Relaxed structures from a DFT study of Ir(hfac)(CO)2 adsorbed on Ir(211) precovered with 4.4 Al per nm²

They can include metastable forms and reference structures, such as a clean host or a free molecule. Learned potentials proposed many of the starting structures, and made any amorphous part.

A slab (Al8C7F6HIr121O4), relaxed in rev-vdW-DF2 with the first 60 atoms held:
147
Lattice="13.643 0 0 -2.7286 13.3674 0 0 0 27.5" pbc="T T F"
Ir 6.822 0 6
Ir -0.273 1.337 6
Ir 6.276 2.674 6
Ir -0.819 4.01 6
Ir 5.73 5.347 6
Ir -1.364 6.684 6
Ir 5.184 8.02 6
Ir -1.91 9.357 6
Ir 4.639 10.694 6
Ir -2.456 12.031 6
Ir 2.183 0.446 6.788
Ir 8.732 1.782 6.788
Ir 1.637 3.119 6.788
Ir 8.186 4.456 6.788
Ir 1.091 5.792 6.788
Ir 7.64 7.129 6.788
Ir 0.546 8.466 6.788
Ir 7.094 9.803 6.788
Ir 0 11.139 6.788
Ir 6.549 12.476 6.788
Ir 11.187 0.891 7.575
Ir 4.093 2.228 7.575
Ir 10.642 3.565 7.575
Ir 3.547 4.901 7.575
Ir 10.096 6.238 7.575
Ir 3.002 7.575 7.575
Ir 9.55 8.912 7.575
Ir 2.456 10.248 7.575
Ir 9.004 11.585 7.575
Ir 1.91 12.922 7.575
Ir 0 0 8.363
Ir 6.549 1.337 8.363
Ir -0.546 2.674 8.363
Ir 6.003 4.01 8.363
Ir -1.091 5.347 8.363
Ir 5.457 6.684 8.363
Ir -1.637 8.02 8.363
Ir 4.912 9.357 8.363
Ir -2.183 10.694 8.363
Ir 4.366 12.031 8.363
Ir 9.004 0.446 9.151
Ir 1.91 1.782 9.151
Ir 8.459 3.119 9.151
Ir 1.364 4.456 9.151
Ir 7.913 5.792 9.151
Ir 0.819 7.129 9.151
Ir 7.367 8.466 9.151
Ir 0.273 9.803 9.151
Ir 6.822 11.139 9.151
Ir -0.273 12.476 9.151
Ir 4.366 0.891 9.938
Ir 10.914 2.228 9.938
Ir 3.82 3.565 9.938
Ir 10.369 4.901 9.938
Ir 3.274 6.238 9.938
Ir 9.823 7.575 9.938
Ir 2.729 8.912 9.938
Ir 9.277 10.248 9.938
Ir 2.183 11.585 9.938
Ir 8.732 12.922 9.938
Ir 6.796 0.005 10.685
Ir 13.358 1.32 10.675
Ir 6.258 2.676 10.681
Ir 12.807 4.005 10.663
Ir 5.72 5.353 10.697
Ir 12.265 6.685 10.671
Ir 5.17 8.007 10.676
Ir 11.706 9.366 10.684
Ir 4.625 10.685 10.688
Ir 11.167 12.027 10.657
Ir 2.148 0.446 11.5
Ir 8.695 1.778 11.502
Ir 1.608 3.119 11.517
Ir 8.157 4.46 11.514
Ir 1.062 5.791 11.516
Ir 7.62 7.127 11.49
Ir 0.518 8.461 11.513
Ir 7.059 9.802 11.491
Ir -0.031 11.125 11.498
Ir 6.516 12.471 11.494
Ir 11.185 0.894 12.249
Ir 4.092 2.236 12.246
Ir 3.548 4.908 12.247
Ir 10.63 3.574 12.287
Ir 10.079 6.24 12.291
Ir 3.01 7.575 12.263
Ir 9.543 8.892 12.291
Ir 2.454 10.246 12.264
Ir 8.994 11.579 12.26
Ir 1.914 12.919 12.272
Ir 13.087 2.659 13.02
Ir 12.532 5.347 13.011
Ir 11.988 8.036 13.039
Ir 11.444 10.72 13.047
Ir 10.91 13.326 13.049
Ir 6.553 1.357 13.111
Ir 6.007 4.009 13.127
Ir 5.452 6.714 13.11
Ir 4.906 9.321 13.069
Ir 4.365 12.033 13.055
Ir 8.472 3.11 13.849
Ir 7.366 8.49 13.798
Ir -0.27 12.463 13.819
Ir 8.998 0.431 13.889
Ir 1.835 1.746 13.94
Ir 1.305 4.458 13.948
Ir 7.842 5.801 13.921
Ir 0.764 7.116 13.94
Ir 0.243 9.814 13.938
Ir 6.745 11.12 13.932
Ir 4.274 0.888 14.525
Ir 3.696 3.54 14.505
Ir 3.194 6.216 14.534
Ir 2.65 8.88 14.534
Ir 9.208 10.285 14.532
Ir 8.659 12.882 14.524
Ir 10.904 2.194 14.579
Ir 10.425 4.868 14.612
Ir 2.177 11.593 14.599
Ir 9.796 7.597 14.803
Al 13.238 1.139 15.204
Al 12.738 3.934 15.214
Al 12.207 6.691 15.196
Al 11.579 9.509 15.195
Al 4.494 10.522 15.216
Al 6.653 0.017 15.281
Al 5.527 5.394 15.285
Al 5.957 2.671 15.38
O 6.853 1.47 16.532
O 6.131 4.121 16.543
Ir 8.702 5.595 16.472
C 8.932 7.665 16.577
C 7.226 4.382 17.444
O 8.582 8.369 17.461
F 9.532 0.426 17.641
C 7.634 1.865 17.587
C 9.845 5.393 17.913
C 7.804 3.132 18.003
F 5.994 6.34 18.044
F 4.869 12.951 18.198
C 8.358 0.718 18.257
C 6.57 5.215 18.569
O 10.653 5.264 18.735
H 8.443 3.268 18.877
F 5.579 4.525 19.18
F 7.442 5.596 19.522
F 8.632 0.969 19.55

A slab (Al8C7F6HIr121O4), relaxed in rev-vdW-DF2 with the first 60 atoms held:
147
Lattice="13.643 0 0 -2.7286 13.3674 0 0 0 27.5" pbc="T T F"
Ir 6.822 0 6
Ir -0.273 1.337 6
Ir 6.276 2.674 6
Ir -0.819 4.01 6
Ir 5.73 5.347 6
Ir -1.364 6.684 6
Ir 5.184 8.02 6
Ir -1.91 9.357 6
Ir 4.639 10.694 6
Ir -2.456 12.031 6
Ir 2.183 0.446 6.788
Ir 8.732 1.782 6.788
Ir 1.637 3.119 6.788
Ir 8.186 4.456 6.788
Ir 1.091 5.792 6.788
Ir 7.64 7.129 6.788
Ir 0.546 8.466 6.788
Ir 7.094 9.803 6.788
Ir 0 11.139 6.788
Ir 6.549 12.476 6.788
Ir 11.187 0.891 7.575
Ir 4.093 2.228 7.575
Ir 10.642 3.565 7.575
Ir 3.547 4.901 7.575
Ir 10.096 6.238 7.575
Ir 3.002 7.575 7.575
Ir 9.55 8.912 7.575
Ir 2.456 10.248 7.575
Ir 9.004 11.585 7.575
Ir 1.91 12.922 7.575
Ir 0 0 8.363
Ir 6.549 1.337 8.363
Ir -0.546 2.674 8.363
Ir 6.003 4.01 8.363
Ir -1.091 5.347 8.363
Ir 5.457 6.684 8.363
Ir -1.637 8.02 8.363
Ir 4.912 9.357 8.363
Ir -2.183 10.694 8.363
Ir 4.366 12.031 8.363
Ir 9.004 0.446 9.151
Ir 1.91 1.782 9.151
Ir 8.459 3.119 9.151
Ir 1.364 4.456 9.151
Ir 7.913 5.792 9.151
Ir 0.819 7.129 9.151
Ir 7.367 8.466 9.151
Ir 0.273 9.803 9.151
Ir 6.822 11.139 9.151
Ir -0.273 12.476 9.151
Ir 4.366 0.891 9.938
Ir 10.914 2.228 9.938
Ir 3.82 3.565 9.938
Ir 10.369 4.901 9.938
Ir 3.274 6.238 9.938
Ir 9.823 7.575 9.938
Ir 2.729 8.912 9.938
Ir 9.277 10.248 9.938
Ir 2.183 11.585 9.938
Ir 8.732 12.922 9.938
Ir 13.359 1.322 10.68
Ir 6.264 2.671 10.694
Ir 12.813 4.006 10.668
Ir 5.718 5.351 10.693
Ir 12.264 6.68 10.662
Ir 5.165 8.026 10.68
Ir 11.708 9.366 10.678
Ir 4.624 10.682 10.685
Ir 11.165 12.029 10.66
Ir 4.067 13.362 10.7
Ir 2.15 0.451 11.502
Ir 8.7 1.778 11.506
Ir 1.618 3.119 11.516
Ir 8.161 4.432 11.54
Ir 1.058 5.788 11.523
Ir 7.61 7.109 11.491
Ir 0.51 8.458 11.511
Ir 7.058 9.793 11.47
Ir -0.029 11.128 11.499
Ir 6.516 12.461 11.468
Ir 2.461 10.241 12.244
Ir 11.168 0.896 12.27
Ir 4.09 2.24 12.272
Ir 10.623 3.554 12.29
Ir 3.551 4.907 12.26
Ir 10.076 6.222 12.277
Ir 3.013 7.58 12.259
Ir 9.542 8.903 12.265
Ir 9 11.592 12.263
Ir 1.913 12.929 12.271
Ir -0.54 2.658 13.019
Ir 12.529 5.34 13.021
Ir 11.983 8.021 13.017
Ir 11.443 10.725 13.039
Ir 6.552 1.346 13.097
Ir 6.012 4.017 13.114
Ir 5.45 6.727 13.069
Ir 4.905 9.344 13.146
Ir 4.372 12.001 13.107
Ir 10.91 13.334 13.054
Ir 9.006 0.401 13.833
Ir 7.382 8.475 13.81
Ir 6.802 11.112 13.804
Ir -0.285 12.475 13.819
Ir 1.864 1.757 13.935
Ir 1.301 4.458 13.943
Ir 7.884 5.811 13.921
Ir 0.742 7.133 13.944
Ir 0.195 9.79 13.945
Ir 8.455 3.089 14.095
Ir 3.163 6.25 14.525
Ir 2.625 8.909 14.52
Ir 9.221 10.257 14.526
Ir 2.081 11.537 14.503
Ir 4.313 0.858 14.588
Ir 10.967 2.207 14.613
Ir 3.711 3.584 14.577
Ir 10.377 4.923 14.607
Ir 9.81 7.596 14.581
Ir 8.686 12.865 14.565
Al 13.28 1.137 15.212
Al 12.725 3.961 15.213
Al 5.495 5.518 15.208
Al 12.151 6.705 15.222
Al 11.553 9.485 15.207
Al 5.871 2.69 15.315
Al 3.895 13.248 15.253
Al 4.483 10.46 15.512
C 8.13 2.473 15.947
Ir 9.271 0.937 16.383
O 4.492 12.106 16.527
O 7.128 2.864 16.662
O 5.6 9.707 16.704
F 7.857 8.416 17.357
C 5.498 12.673 17.402
C 6.455 10.346 17.482
C 6.517 11.677 17.78
C 9.924 1.669 17.982
C 7.408 9.385 18.189
F 6.452 0.641 18.316
H 7.279 12.001 18.488
C 4.689 13.111 18.642
F 8.49 10.01 18.711
O 10.38 2.212 18.895
F 6.765 8.761 19.21
F 4.056 12.046 19.197
F 8.192 0.291 19.602
